Calculated properties

Crystal  Space group  experiment  Functional  Remark  Result
MoF₃  R3̄c  -  r²SCAN+rVV10//rev-vdW-DF2  not checked against measurements; has imaginary modes; open d shells are described poorly without a U  formation enthalpy -2.61 eV per atom
V₂B₃  Cmcm  formation enthalpy -345.18 kJ/mol (298 K)  optB88-vdW//rev-vdW-DF2  not checked against measurements  formation enthalpy -0.77 eV per atom
rock-salt RhH  -  -  rev-vdW-DF2  not checked against measurements  formation enthalpy 0.08 eV per atom
NbP  I41md  -  RPBE//rev-vdW-DF2  not checked against measurements  formation enthalpy (from solid Nb and black phosphorus) -1.01 eV per atom
RuAl₂  Fddd  -  rev-vdW-DF2  -  formation enthalpy -0.69 eV per atom
RhF₅  P2₁/c  -  r²SCAN+rVV10//rev-vdW-DF2  not checked against measurements; open d shells are described poorly without a U  formation enthalpy -1.56 eV per atom
NiO2  R-3m  -  RPBE//rev-vdW-DF2  not checked against measurements  formation enthalpy -0.55 eV per atom
wurtzite AlN  P63mc  formation enthalpy -318.6 kJ/mol (hexagonal)  r²SCAN+rVV10//rev-vdW-DF2  not checked against measurements  formation enthalpy -1.68 eV per atom
WAl₅  P6₃22  -  optB88-vdW//rev-vdW-DF2  -  formation enthalpy -0.16 eV per atom
WI₂  Cmce  -  r²SCAN+rVV10//rev-vdW-DF2  not checked against measurements  formation enthalpy (from solid W and I₂ gas) -0.49 eV per atom
NbCl₄  C2/m  formation enthalpy -694.5 kJ/mol (298 K)  optB88-vdW//rev-vdW-DF2  not checked against measurements  formation enthalpy -1.55 eV per atom
ZnBr₂  I4₁/acd  -  r²SCAN+rVV10//rev-vdW-DF2  not checked against measurements  formation enthalpy (from solid Zn and Br₂ gas) -1.22 eV per atom